DFT results

B5 Ba10 Cu1 N12 in P4/mmm / r²SCAN / volume: 19.9 Å3/atom
HfTaMoBi in I4/mmm / GGA-PBEsol / volume: 21.6 Å3/atom
NaLiPt<sub>4</sub>Al<sub>8</sub> in P-3m1 / r²SCAN / bulk modulus B<sub>0</sub>: 66 GPa
MnGeO<sub>3</sub> in I4<sub>1</sub>/a / HSE / enthalpy of formation: -1.81 eV atom⁻¹
Ba<sub>3</sub>O<sub>2</sub>(O<sub>2</sub>) in P6<sub>3</sub>/mmc / r²SCAN / bulk modulus B<sub>0</sub>: 52 GPa
BaAl<sub>2</sub>ZrO<sub>6</sub> in C2/c / HSE / computed E<sub>g</sub>: 6.38 eV
Sr4SiP4 in P-43n / r2SCAN+rVV10 / shear modulus μ: 34 GPa / modulus of elasticity: 85 GPa
Al2 Bi1 F3 O3 in P31m / r2SCAN+D4 / shear modulus μ: 46 GPa / modulus of elasticity: 116 GPa